DFT results

* Ta7V6 (R-3m), (10-11) surface, 8.6 Å film: r2SCAN mean NN distance 2.583 angstrom, z_max − z_min of the slab's atomic positions 7.808 angstrom, closest atom–atom distance 2.150 angstrom